{"compound": "orthorhombic NiCo11Mo2Ta2", "space_group": "No. 38", "system": "(001) in-plane biaxial strain of -2.25%, no out-of-plane cell relaxation", "method": "MACE-MPA-0 (machine-learned potential)", "energy relative to the unstrained structure [meV per atom]": 21.83, "⟨σ∥⟩ (tension positive) [GPa]": -13.94}
{"compound": "monoclinic Zn2MgO3", "space_group": "No. 8", "system": "biaxially strained by -1.2% in the (100) plane", "method": "DFT-PBEsol", "energy relative to the unstrained structure [meV per atom]": 2.012, "⟨σ∥⟩ (tension positive) [GPa]": -2.151}